Simulation summary

PbBi2Nb2O9 in I4/mmm, (103) surface; DFT (r2SCAN) (remark: perhaps lowered by a distortion); surface energy σ: 0.76 J m-2
HfZrN2(210) surface in P4/mmm; DFT-PBEsol; surface energy σ: 2.18 J m-2
Zn4SeS3(100) surface in P-43m; DFT (r2SCAN); surface energy σ: 0.72 J m-2
full-Heusler Fe2TiSi(311) surface, non-spin-polarized; DFT (r2SCAN); surface energy σ: 3.68 J m-2